DFT results

Compound, Space group, Method, Remark, ΔEf [eV/atom]
GeMg4O5, I4/mmm, HSE06, doubtful: it includes the strain energy of another functional's geometry, -2.3